Simulation summary

compound & symmetry & method & result \\
\hline
BiI$_4$Li & P2/m, no. 10 & r2SCAN+rVV10 & C46 -1.1 GPa \\
MgPdSi$_2$Sr & I-4m2, no. 119 & r2SCAN & C11 132 GPa; C12 46.4 GPa; C13 52.9 GPa; C33 156 GPa; C44 59.6 GPa; C66 47.9 GPa \\
HgS2O7 & P21/c & r2SCAN & C44 9.8 GPa; C55 8.9 GPa; C66 10.0 GPa; C15 3.8 GPa; C25 4.6 GPa; C35 0.3 GPa \\
Mg$_2$Ni$_8$SrY & R3m, no. 160 & r2SCAN & C11 191 GPa; C12 83.7 GPa; C13 77.7 GPa; C33 190 GPa; C44 48.4 GPa; C14 -7.5 GPa \\